Computed values

YZn9Al2 (I41/amd, #141) by r2SCAN => zz component of the Y electric-field-gradient tensor in its principal axis system 1.13 ×10²¹ V/m², Y quadrupolar asymmetry parameter η_Q 0.00, zz component of the Al electric-field-gradient tensor in its principal axis system -1.48 ×10²¹ V/m², Al quadrupolar asymmetry parameter η_Q 0.29, magnitude of the Al quadrupole coupling constant 5.24 MHz, highest NQR transition frequency for Al 1.55 MHz
Nb2Mn3Pt (P63/mmc, #194) by r2SCAN => zz component of the Nb electric-field-gradient tensor in its principal axis system 2.10 ×10²¹ V/m², Nb quadrupolar asymmetry parameter η_Q 0.70, magnitude of the Nb quadrupole coupling constant 16.3 MHz, highest NQR transition frequency for Nb 2.60 MHz, zz component of the Mn electric-field-gradient tensor in its principal axis system 2.21 ×10²¹ V/m², Mn quadrupolar asymmetry parameter η_Q 0.19
CuNi2SeS2 (Cmc21, #36) by r2SCAN => zz component of the Cu electric-field-gradient tensor in its principal axis system 2.67 ×10²¹ V/m², Cu quadrupolar asymmetry parameter η_Q 0.17, magnitude of the Cu quadrupole coupling constant 14.2 MHz, highest NQR transition frequency for Cu 7.12 MHz, zz component of the Ni electric-field-gradient tensor in its principal axis system -4.04 ×10²¹ V/m², Ni quadrupolar asymmetry parameter η_Q 0.89
Cs2AgScF6 (Fm-3m) by r2SCAN => zz component of the Cs electric-field-gradient tensor in its principal axis system 0.00 ×10²¹ V/m², zz component of the Ag electric-field-gradient tensor in its principal axis system 0.00 ×10²¹ V/m², zz component of the Sc electric-field-gradient tensor in its principal axis system 0.00 ×10²¹ V/m², zz component of the F electric-field-gradient tensor in its principal axis system 4.30 ×10²¹ V/m², F quadrupolar asymmetry parameter η_Q 0.00
LaMoO4F (C2/m) by r2SCAN => zz component of the La electric-field-gradient tensor in its principal axis system -8.83 ×10²¹ V/m², La quadrupolar asymmetry parameter η_Q 0.03, magnitude of the La quadrupole coupling constant 44.0 MHz, highest NQR transition frequency for La 9.42 MHz, zz component of the Mo electric-field-gradient tensor in its principal axis system 6.94 ×10²¹ V/m², Mo quadrupolar asymmetry parameter η_Q 0.41
SrSc2Se4 (Cmcm, #63) by r²SCAN+rVV10 => zz component of the Sr electric-field-gradient tensor in its principal axis system 4.83 ×10²¹ V/m², Sr quadrupolar asymmetry parameter η_Q 0.13, magnitude of the Sr quadrupole coupling constant 35.6 MHz, highest NQR transition frequency for Sr 5.93 MHz, zz component of the Sc electric-field-gradient tensor in its principal axis system -2.52 ×10²¹ V/m², Sc quadrupolar asymmetry parameter η_Q 0.28
Pt6Al2B (Fm-3m, #225) by r2SCAN => zz component of the Al electric-field-gradient tensor in its principal axis system 0.00 ×10²¹ V/m², zz component of the B electric-field-gradient tensor in its principal axis system 0.00 ×10²¹ V/m²
Ge3SeS2 (P21/m, #11) by r²SCAN+rVV10 => zz component of the Se electric-field-gradient tensor in its principal axis system -4.45 ×10²¹ V/m², Se quadrupolar asymmetry parameter η_Q 0.59